MACE-MPA-0 (machine-learned potential) gives a neutral Si vacancy in Fe6CoSi in P4/mmm (32-atom cell, from the pure elements) a ΔEf of 3.12 eV.
TM gives a neutral Ni vacancy in UNi2P2 in I4/mmm (25-atom cell, from the pure elements) (remark: doubtful: it includes the strain energy of another functional's geometry) a ΔEf of 0.94 eV.
hybrid DFT (HSE06) gives HfCo4Ge6 in I-42m an average DOS within approximately ±0.4 eV of the Fermi level of 0.369 states/eV per atom.
MACE-MPA-0 (machine-learned potential) predicts that Pd11SiIn4 in C2 (well-separated dopants) has a defect–defect interaction energy (negative if attractive) of -0.183 eV.
r2SCAN+SOC predicts that ordered YTe0.5S0.5 (11-20) in P63/mmc (6.0 Å thick layer) (remark: doubtful: it includes the strain energy of another functional's geometry) has a surface energy σ of 0.94 J/m².
HSE03 gives La2PtSi2 (010) in C2/m (4.3 Å thick layer) a calculated bandgap energy of 0.00 eV.
CHGNet 0.3.0 (machine-learned potential) gives GdHg (110) in Pm-3m (15.7 Å thick layer) a surface energy σ of 0.45 J/m².
DFT (r2SCAN) predicts that Ni substituting for Al in sodalite-type Ca4Al6O13 (1-in-12 replacement) has a substitution energy E_sub of 6.66 eV.
DFT-PBEsol gives Ru5Ir2Ni3 in P3m1 a heat of formation of 0.04 eV per atom.
PET-OMAD-S (machine-learned potential) gives In10N2AsP5Sb2 in Pm a heat of formation of 0.01 eV per atom.
DFT-PBEsol gives Ag substituting for Mn (next to 12 Ni) in Mn2CoNi5 in P4/mmm (1-in-8 replacement) a substitution energy E_sub of 1.47 eV.
DFT-PBEsol gives Ni substituting for Rh in LaMnRhGe2 in I-4m2 (1-in-6 replacement) a unit cell dimension a of 4.099 angstrom, a lattice constant c of 10.64 angstrom, a doped-site bond distance d_avg, averaged over the 4 nearest neighbours of 2.372 angstrom and a volume change per atom of -0.450 %.
DFT (r2SCAN) gives Na substituting for Mg in Mg2GaSbN4 in Pmn21 (1-in-8 replacement) a calculated maximum bandgap in the neighbourhood of the Fermi energy of 1.393 eV and a calculated E_LUMO − E_HOMO of 0.155 eV.
DFT (r2SCAN) gives MnGa12 (001) in Im-3 (3.7 Å thick layer) a net magnetization of 0.32 μB per atom.
hybrid DFT (HSE06) predicts that NaSbS2 in C2/m has a median optical transition energy of 4.641 eV.
DFT (r2SCAN) predicts that Se substituting for As (site 2 of 3) in In5AlN3As3 in Cm (1-in-9 replacement) has a unit cell dimension a of 14.59 angstrom, a unit-cell parameter b of 3.882 angstrom, a lattice constant c of 8.815 angstrom, a doped-site bond distance d_avg, averaged over the 4 nearest neighbours of 2.682 angstrom and a volume change per atom of 0.619 %.
hybrid DFT (HSE06) gives a two-dimensional (2D) nanosheet of PtTa2S4Se2 an average DOS within approximately ±0.4 eV of the Fermi level of 0.087 states/eV per atom.
hybrid DFT (HSE06) predicts that a (100) film of PdAu4Ag3 (about 10 Å thick ({110} on the underlying tetragonal axes), with Cd for the outermost Ag) has a calculated bandgap energy of 0.00 eV.
HSE12 gives HfMo11Ge4 in Immm (short dopant–dopant distance) an average DOS within approximately ±0.4 eV of the Fermi level of 0.370 states/eV per atom.
DFT (r2SCAN) gives a neutral Zn vacancy in ZnIn2Se4 in P-42m (28 atoms per supercell) a net spin magnetic moment per cell of 2 μB and a largest atomic spin magnetic moment of 0.348 μB.
r2SCAN+SOC predicts that a neutral Sc vacancy in ScHfPt4In2 in P-6m2 (32 atoms per supercell) has an average DOS within approximately ±0.4 eV of the Fermi level of 0.489 states/eV per atom.
GFN1-xTB (tight binding) predicts that ordered In0.6Al0.1Ga0.3P in Pm has a volume per atom of 24.5 Å3/atom.
SOGGA predicts that LaFe2PN (100) in Cmcm (5.6 Å thick layer) has a work function of 3.70 eV.
r2SCAN+D3(BJ)+SOC predicts that Ag3Cu2 in P4mm has a calculated bandgap energy of 0.00 eV.
hybrid DFT (HSE06) gives CsAg3Se2 in C2/m a calculated maximum bandgap in the neighbourhood of the Fermi energy of 0.988 eV and a calculated E_LUMO − E_HOMO of 0.988 eV.
hybrid DFT (HSE06) gives O substituting for C (site 1 of 2) in Ti2CN in P-1 (1-in-6 replacement) a substitution energy E_sub of -3.09 eV.
DFT (r2SCAN) gives Mg4Co3IrSn4 in I-42m (remark: doubtful: the cell isn't fully relaxed) a net magnetization of 0.15 μB per atom.
HISS gives Ca2MgSe3 in Immm a calculated bandgap energy of 3.66 eV.
HISS+SOC predicts that In2GaAsSb2 (100) in I-4m2 (4.4 Å thick layer) has a CBM depth below vacuum of 3.73 eV.
mBEEF gives TaCo4Al5 (110) in P4/mmm (4.0 Å thick layer) a work function of 4.67 eV.
r2SCAN+D3(BJ)-ATM gives a neutral Cl vacancy (site 1 of 2) in ordered K0.5Na0.5SnCl3 in R3 (30-atom cell, μi = μi(pure element)) a ΔEf of 3.32 eV.
GAM gives Ti2TaRu3 (010) in Cmmm (19.5 Å thick layer) an average DOS within approximately ±0.2 eV of the Fermi level of 0.569 states/eV per atom.